When an In atom (bonded to 6 O; 3.64 Å from the defect) at an O vacancy holding one H (charge +1; as H on metal; the missing O was bonded to 1 In and 2 Zn; nearest metals Zn at 1.8 Å, In at 2.2 Å, Zn at 2.3 Å, In at 2.8 Å and Ga at 3.1 Å) in a-InGaZnO4 (cooling rate 270 K/ps) is calculated with r2SCAN (remark: not checked against measurements; a learned potential made the glass; includes a lasting rearrangement of the glass; without the cell's charged background, about 0.2 eV higher per unit of positive charge; with the core hole its sign may differ), the In 1s BE shift (initial state only) vs. mean In BE of the defect-free film is 0.47 eV and the initial-state contribution to the In 1s binding energy shift, referenced to the same atom with no defect present is 0.26 eV.